DFT results

## Ba₅In₂NbO₁₀ (P4/mmm, tetragonal)
DFT (r2SCAN) results
surface energy for the energetically favored orientation and termination: 0.63 J/m^2

## Ac₁₁RaSb₄Te₈ (P4/mmm, tetragonal)
r2SCAN+rVV10 results
surface energy for the energetically favored orientation and termination: 0.43 J/m^2
work function of the most stable termination of the lowest-energy surface: 1.67 eV

## As₂La₃Se (Immm, orthorhombic)
DFT-PBEsol results
surface energy for the energetically favored orientation and termination: 0.65 J/m^2
work function of the most stable termination of the lowest-energy surface: 2.96 eV

## Co₂CsNaP₄S₄Zr₆ (R-3m, rhombohedral)
DFT (r2SCAN) results
surface energy for the energetically favored orientation and termination: 0.34 J/m^2
work function of the most stable termination of the lowest-energy surface: 1.89 eV

## AcFe₉Si₄ (I4/mcm, tetragonal)
DFT (r2SCAN) results
surface energy for the energetically favored orientation and termination: 0.94 J/m^2
work function of the most stable termination of the lowest-energy surface: 2.40 eV

## NNb₂O₅Sr₂ (P4/nbm, tetragonal)
DFT (r2SCAN) results
surface energy for the energetically favored orientation and termination: 0.89 J/m^2
work function of the most stable termination of the lowest-energy surface: 1.47 eV

## BaSc₈Sn₂Te₈ (Cmcm, orthorhombic)
DFT (r2SCAN) results
surface energy for the energetically favored orientation and termination: 0.28 J/m^2
work function of the most stable termination of the lowest-energy surface: 4.63 eV

## AlB₆Fe₆ (Cmmm, orthorhombic), element: Al
DFT (r2SCAN) results
surface energy for the energetically favored orientation and termination: 2.06 J/m^2
work function of the most stable termination of the lowest-energy surface: 4.05 eV
aluminum share of the lowest-energy facet viewed down the surface normal: 89 %

## RaAc9Sb6Te3Se (P4/mmm)
r2SCAN+rVV10 results
surface energy for the energetically favored orientation and termination: 0.42 J/m^2

## BaMn3Co8Sn3As2 (P4/mmm)
DFT (r2SCAN) results
surface energy for the energetically favored orientation and termination: 0.62 J/m^2
work function of the most stable termination of the lowest-energy surface: 1.15 eV

## Ba₄Cs₂Ge₆Hf₂N₁₇Sc₂₀ (I4/mmm, tetragonal)
DFT-PBEsol results
surface energy for the energetically favored orientation and termination: 0.04 J/m^2
work function of the most stable termination of the lowest-energy surface: 1.34 eV

## F₂La₅O₄Se₂ (R-3m, rhombohedral)
DFT (r2SCAN) results
surface energy for the energetically favored orientation and termination: 0.43 J/m^2
work function of the most stable termination of the lowest-energy surface: 2.23 eV

## rock-salt titanium carbide
DFT (r2SCAN) results
surface energy for the energetically favored orientation and termination: 1.78 J/m^2
work function of the most stable termination of the lowest-energy surface: 4.61 eV

## CsBa4Si5 (Cmcm)
r2SCAN+rVV10 results
surface energy for the energetically favored orientation and termination: 0.09 J/m^2

## N₅Sr₂Zr₃ (P6₃/mmc, hexagonal)
DFT (r2SCAN) results
surface energy for the energetically favored orientation and termination: 1.25 J/m^2
work function of the most stable termination of the lowest-energy surface: 2.88 eV

## Ac₃As₂Ba₂S₃ (I4/mmm, tetragonal)
DFT (r2SCAN) results
surface energy for the energetically favored orientation and termination: 0.33 J/m^2
work function of the most stable termination of the lowest-energy surface: 1.58 eV